Calculated properties

Formula; Case; Functional; Remark; Result
In-Zn-O in the amorphous phase (In:Zn at. ratio 1:3); O atom (bonded to 2 In and 1 Zn at 1.95 to 2.25 Å), defect-free, melt-quenched sample 1; HSE06 on r2SCAN geometries; "such values missed their lab check; a learned potential made the glass"; ¹⁷O quadrupole coupling C_Q (eQV_zz/h) -4.87 MHz
In-Ga-O in the amorphous phase (In:Ga at. ratio 2:1); "O atom (bonded to 1 In and 3 Ga; 3.07 Å from the defect) at interstitial H (charge +1; as a hydroxyl; nearest metals Ga at 2.5 Å, Ga at 2.6 Å, Ga at 2.6 Å, In at 2.8 Å and In at 2.9 Å)"; LAK on r2SCAN geometries; "such values missed their lab check; a learned potential made the glass"; ¹⁷O quadrupole coupling C_Q (eQV_zz/h) 2.30 MHz
InGaZnO₄ in a low-density amorphous state at 4.75 g/cm³; "O atom (bonded to 2 In, 1 Ga and 1 Zn; 3.82 Å from the defect) at interstitial H (charge +1; as a hydroxyl; nearest metals Zn at 2.6 Å, In at 2.6 Å, In at 2.7 Å, Ga at 3.3 Å and Ga at 3.6 Å)"; r2SCAN; "such values missed their lab check; a learned potential made the glass; includes a lasting rearrangement of the glass; the sign means little, as η is near 1"; "¹⁷O quadrupole coupling C_Q (eQV_zz/h) -2.74 MHz; EFG tensor asymmetry 0.91"
a-InGaZnO (In:Ga:Zn = 2:1:2); "O atom (neighbours Zn at 1.88 Å (which has 3 O), Zn at 1.94 Å (4 O), In at 2.03 Å (6 O); 3.02 Å from the defect) at an O vacancy (charge 0; the missing O was bonded to 1 In and 3 Zn; nearest metals Zn at 1.5 Å, Zn at 1.6 Å, In at 2.0 Å, Zn at 3.1 Å and Ga at 3.6 Å)"; HSE06 on r2SCAN geometries; "such values missed their lab check; a learned potential made the glass"; "¹⁷O quadrupole coupling C_Q (eQV_zz/h) 4.71 MHz; EFG tensor asymmetry 0.74"
a-InGaZnO (In:Ga:Zn = 4:2:3); "O atom (bonded to 2 In and 1 Ga; 3.67 Å from the defect) at interstitial H (charge +1; as a hydroxyl; nearest metals Zn at 2.4 Å, Zn at 2.5 Å, Ga at 2.6 Å, In at 2.7 Å and In at 2.8 Å)"; LAK on r2SCAN geometries; "such values missed their lab check; a learned potential made the glass"; ¹⁷O quadrupole coupling C_Q (eQV_zz/h) 4.75 MHz
amorphous In-Ga-Zn oxide (In:Ga:Zn = 1:2:1); "O atom (bonded to 2 In and 2 Zn; 3.88 Å from the defect) at interstitial H (charge -1; as a hydroxyl; nearest metals Ga at 2.3 Å, In at 2.5 Å, Ga at 2.6 Å, In at 2.8 Å and Ga at 2.9 Å)"; r2SCAN; "such values missed their lab check; a learned potential made the glass; it may ionize in a larger cell; metals trap two of the electrons, and in HSE06 such forms are almost never as stable as charge +1; includes a lasting rearrangement of the glass"; "¹⁷O quadrupole coupling C_Q (eQV_zz/h) 1.68 MHz; EFG tensor asymmetry 0.85"
a-InGaZnO (In:Ga:Zn = 1:3:2); "O atom (of a hydroxyl; neighbours Ga at 1.91 Å (which has 5 O), Zn at 2.38 Å (5 O), In at 2.44 Å (4 O); H at 0.988 Å; 0.99 Å from the defect) at interstitial H (charge -1; as a hydroxyl; nearest metals Ga at 2.4 Å, Ga at 2.5 Å, Zn at 2.6 Å, Zn at 2.7 Å and In at 2.8 Å)"; r2SCAN; "such values missed their lab check; a learned potential made the glass; metals trap two of the electrons, and in HSE06 such forms are almost never as stable as charge +1; the sign means little, as η is near 1"; "¹⁷O quadrupole coupling C_Q (eQV_zz/h) -4.52 MHz; EFG tensor asymmetry 0.99"
a-InGaZnO (In:Ga:Zn = 3:1:2); "O atom (bonded to 1 In, 1 Ga and 1 Zn; 3.01 Å from the defect) at an O vacancy (charge +2; the missing O was bonded to 2 In, 1 Ga and 1 Zn; nearest metals In at 2.1 Å, In at 2.3 Å, Ga at 2.4 Å, Zn at 2.9 Å and Ga at 3.3 Å)"; r2SCAN; "such values missed their lab check; a learned potential made the glass; includes a lasting rearrangement of the glass"; "¹⁷O quadrupole coupling C_Q (eQV_zz/h) 5.13 MHz; EFG tensor asymmetry 0.33"